| Formula | Case | Method | Remark | log₁₀ of the reaction probability per gas-surface collision at 300 °C, without blocking by the layer |
|---|---|---|---|---|
| HCOOH* → COOH* + H* on Mo(110) precovered with 6.2 O/nm² | surface cell area 1.12 nm² | harmonic transition-state theory on optB88-vdW//rev-vdW-DF2 | the same calculation in rev-vdW-DF2 missed its lab check on clean surfaces' barriers; the barrier may be too high, as the path starts above the reactants' lowest state; the layer rearranges into a higher form than its reference, and a lower one may exist; any barrier to entering the layer is left out | 0.0 |